First-principles data

r²SCAN+rVV10 predicts that the etch step (*Ge)GeBr3 + HBr(g) → *GeH + GeBr4(g) (HBr breaking the last Ge-Ge back bond; once the site has reacted with 2 HBr) on Ge(100)-(2×1):Br with one Br per dimer atom (A_cell = 1.28 nm²) (remark: includes the strain of a crowded layer; its k-points omit Γ, so the gap may be too wide; may include the relief of strain in an etched pit) has a position of the slab's highest occupied electronic level after the step and loss of any gaseous product (vacuum level set to zero) of -6.05 eV and a lowest unoccupied orbital energy ε_LUMO of the slab relative to E_vac (post-step, any volatile product removed) of -4.65 eV.
BEEF-vdW on rev-vdW-DF2 geometries gives an ordered monolayer of the alcohol C12H26O (R-OH → RO* + H*, R = dodecyl, H* on a surface anion) on bare tetragonal SrTiO3(001), SrO-ended (remark: not checked against measurements; a small difference, which magnifies errors) an energy change per molecule added on taking the packing density from 3.30 to 4.95 per nm² (negative if energy is released) of -1.5 eV.